Calculated properties

monoclinic HfO2 [P21/c], F on O's site next to S on O's site, charge 0, spin 1/2, on the O site with 3 Hf at a mean 2.08 Å and the O site with 3 Hf at a mean 2.08 Å, about C1 symmetry, nucleus: Hf with 7 O at 2.05 to 2.26 Å, 3.17 Å from the atom with the most spin / PBEsol on HSE06 geometries (remark: this charge is never the stable one) / net spin on the atom (in its Voronoi cell) 0.130 electrons
diamond (carbon), Ge<sub>C</sub>–B<sub>C</sub>, charge 0, spin 1/2, about C3v symmetry, nucleus: C with 3 C at 1.51 to 1.52 Å and 1 Ge at 1.78 Å, 2.97 Å from the atom with the most spin, mean of 3 alike / r2SCAN on HSE06 geometries / net spin on the atom (in its Voronoi cell) 0.027 electrons
HZO [Pc, monoclinic], W<sub>Hf</sub>–F<sub>O</sub>, polar orthorhombic phase, Hf and Zr in alternate (001) planes, charge -1, spin 1, on the O site with 2 Hf and 1 Zr at a mean 2.11 Å, about C1 symmetry, nucleus: F with 1 Zr at 2.29 Å, 1 Hf at 2.30 Å, 1 W at 2.32 Å and 2 O at 2.52 to 2.58 Å, part of the defect, 2.32 Å from the atom with the most spin / PBEsol on HSE06 geometries / net spin on the atom (in its Voronoi cell) 0.044 electrons
zinc-blende SiGe, Tc<sub>Si</sub> defect, an ordered alloy, charge 0, spin 1/2, about D2d symmetry, nucleus: Si with 4 Ge at 2.40 to 2.41 Å, 3.93 Å from the atom with the most spin, mean of 8 alike / HSE06 / net spin on the atom (in its Voronoi cell) 0.000 electrons
zinc-blende gallium(III) phosphide, Nb<sub>Ga</sub> defect, charge +1, spin 1/2, about D2d symmetry, nucleus: Nb with 4 P at 2.42 Å, part of the defect and with the most spin / PBEsol on HSE06 geometries / net spin on the atom (in its Voronoi cell) 0.722 electrons
monoclinic ZrO2 [P21/c], F on O's site next to F on O's site, charge +1, spin 1/2, on the O site with 3 Zr at a mean 2.09 Å and the O site with 3 Zr at a mean 2.09 Å, about C1 symmetry, nucleus: Zr with 7 O at 2.07 to 2.27 Å, 3.28 Å from the atom with the most spin / HSE06 / net spin on the atom (in its Voronoi cell) 0.113 electrons / net s spin on the atom (in its PAW sphere) 0.007 electrons / net p spin on the atom (in its PAW sphere) 0.001 electrons / net d spin on the atom (in its PAW sphere) 0.077 electrons / net f spin on the atom (in its PAW sphere) 0.001 electrons
4H-silicon carbide [P6<sub>3</sub>mc, hexagonal], defect pair of a vanadium dopant on a Si site and a F dopant on a C site, 4H polytype, charge -1, spin 3/2, on the hexagonal site of Si and the quasi-cubic site of C, about Cs symmetry, nucleus: V with 1 F at 1.97 Å and 3 C at 2.04 to 2.13 Å, part of the defect and with the most spin / PBEsol on HSE06 geometries / net spin on the atom (in its Voronoi cell) 2.033 electrons
hexagonal lanthana [P-3m1, trigonal], O<sub>i</sub>–Si<sub>La</sub>, charge +2, spin 1/2, about Cs symmetry, nucleus: La with 8 O at 2.31 to 3.20 Å, 2.59 Å from the atom with the most spin, mean of 2 alike / PBEsol on HSE06 geometries / net spin on the atom (in its Voronoi cell) 0.000 electrons
diamond-cubic Ge [Fd-3m], In on Ge's site next to S on Ge's site, at the measured lattice, charge 0, spin 1/2, about C3v symmetry, nucleus: Ge with 4 Ge at 2.45 Å, 7.93 Å from the atom with the most spin, mean of 6 alike / r2SCAN on HSE06 geometries (remark: the cell is far too small for this state; sensitive to the k-mesh) / net spin on the atom (in its Voronoi cell) 0.009 electrons
wurtzite ZnO [P63mc], S on O's site next to S on O's site, charge +1, spin 1/2, about Cs symmetry, nucleus: Zn with 2 O at 1.89 Å and 2 S at 2.27 Å, 2.27 Å from the atom with the most spin / r2SCAN on HSE06 geometries (remark: this charge is never the stable one) / net spin on the atom (in its Voronoi cell) 0.026 electrons
w-aluminum nitride, V<sub>N</sub>–Sc<sub>Al</sub>, charge +2, spin 1/2, about Cs symmetry, nucleus: Sc with 3 N at 2.01 to 2.06 Å, part of the defect and with the most spin / r2SCAN on HSE06 geometries / net spin on the atom (in its Voronoi cell) 0.239 electrons
silicon-I, Sn<sub>Si</sub>–Au<sub>Si</sub>, charge 0, spin 1/2, about Cs symmetry, nucleus: Si with 4 Si at 2.36 to 2.37 Å, 3.82 Å from the atom with the most spin, mean of 2 alike / HSE06 / net spin on the atom (in its Voronoi cell) 0.019 electrons / net s spin on the atom (in its PAW sphere) 0.002 electrons / net p spin on the atom (in its PAW sphere) 0.007 electrons
rutile stannic oxide [P4<sub>2</sub>/mnm, tetragonal], Zn<sub>Sn</sub> defect, charge 0, spin 1, about C2v symmetry, nucleus: Sn with 6 O at 2.05 to 2.08 Å, 4.8 Å from the atom with the most spin, mean of 4 alike / DD-PBE0 on HSE06 geometries (remark: a lower, rearranged state exists) / net spin on the atom (in its Voronoi cell) 0.000 electrons
alpha-quartz silicon dioxide, Hg<sub>Si</sub> defect, charge -1, spin 1/2, about C2 symmetry, nucleus: Si with 4 O at 1.60 to 1.62 Å, 6.23 Å from the atom with the most spin, mean of 2 alike / PBEsol on HSE06 geometries / net spin on the atom (in its Voronoi cell) 0.001 electrons
ZB gallium(III) arsenide, V<sub>As</sub>–Mg<sub>Ga</sub>, charge +1, spin 1/2, about C3v symmetry, nucleus: Ga with 4 As at 2.45 to 2.46 Å, 7.8 Å from the atom with the most spin, mean of 6 alike / DD-PBE0 on HSE06 geometries (remark: this charge is never the stable one; not fully relaxed) / net spin on the atom (in its Voronoi cell) 0.002 electrons
C-type yttria, Zr<sub>Y</sub>–Ca<sub>Y</sub>, charge +1, spin 1/2, on the Y site with 6 O at a mean 2.28 Å and the Y site with 6 O at a mean 2.28 Å, about C1 symmetry, nucleus: Y with 6 O at 2.17 to 2.54 Å, 2.54 Å from the atom with the most spin / r2SCAN on HSE06 geometries / net spin on the atom (in its Voronoi cell) -0.004 electrons
c-boron nitride, B<sub>N</sub> defect, charge +3, spin 1/2, about C1 symmetry, nucleus: B with 3 N at 1.48 to 1.60 Å and 1 B at 1.67 Å, 1.67 Å from the atom with the most spin / r2SCAN on HSE06 geometries (remark: this charge is never the stable one) / net spin on the atom (in its Voronoi cell) 0.125 electrons
zinc-blende indium(III) phosphide, As<sub>In</sub> defect, charge +1, spin 1/2, about Td symmetry, nucleus: P with 1 As at 2.47 Å and 3 In at 2.60 Å, with the most spin, mean of 4 alike / PBEsol on HSE06 geometries / net spin on the atom (in its Voronoi cell) 0.151 electrons
IGZO [P2/m, monoclinic], Mg<sub>Zn</sub>–Li<sub>Zn</sub>, Ga and Zn ordered in rows, charge 0, spin 1/2, about C1 symmetry, nucleus: Ga with 5 O at 1.87 to 2.11 Å, 1.91 Å from the atom with the most spin / DD-PBE0 on HSE06 geometries / net spin on the atom (in its Voronoi cell) -0.011 electrons
HfSiO4 [I41/amd], Al on Si's site next to N on O's site, charge +3, spin 1/2, about C1 symmetry, nucleus: Hf with 8 O at 2.07 to 2.64 Å, 3.44 Å from the atom with the most spin / HSE06 / net spin on the atom (in its Voronoi cell) 0.011 electrons / net p spin on the atom (in its PAW sphere) 0.001 electrons / net d spin on the atom (in its PAW sphere) 0.007 electrons
beta-silicon nitride [P6<sub>3</sub>/m, hexagonal], Ti<sub>Si</sub>–Si<sub>N</sub>, charge 0, spin 1/2, on the N site with 3 Si at a mean 1.73 Å, about Cs symmetry, nucleus: Si with 4 N at 1.71 to 1.75 Å, 3.48 Å from the atom with the most spin, mean of 2 alike / HSE06 / net spin on the atom (in its Voronoi cell) 0.003 electrons / net s spin on the atom (in its PAW sphere) 0.001 electrons / net p spin on the atom (in its PAW sphere) 0.002 electrons
α-aluminum oxide [R-3c, rhombohedral], Tc<sub>Al</sub> defect, charge -1, spin 1/2, about C3 symmetry, nucleus: Tc with 6 O at 2.07 to 2.10 Å, part of the defect and with the most spin / DD-PBE0 on HSE06 geometries / net spin on the atom (in its Voronoi cell) 0.829 electrons
zirconium orthosilicate [I4<sub>1</sub>/amd, tetragonal], V<sub>O</sub>–La<sub>Zr</sub>, charge +2, spin 1/2, about C1 symmetry, nucleus: Si with 4 O at 1.60 to 1.65 Å, 1.65 Å from the atom with the most spin / DD-PBE0 on HSE06 geometries (remark: the defect's images may have set the spin's place) / net spin on the atom (in its Voronoi cell) -0.009 electrons
MgO [Fm-3m], Sc on Mg's site next to Ti on Mg's site, charge 0, spin 3/2, about C2v symmetry, nucleus: Sc with 6 O at 2.12 to 2.22 Å, part of the defect, 2.71 Å from the atom with the most spin / PBEsol on HSE06 geometries / net spin on the atom (in its Voronoi cell) 0.493 electrons